Simulation summary

When ordered Hf0.5Zr0.5SiSe (Imma) is calculated with LDA (remark: doubtful: it includes the strain energy of another functional's geometry), the formation energy referenced to the P4/nmm phases of ZrSiSe and HfSiSe is -0.618 meV atom⁻¹.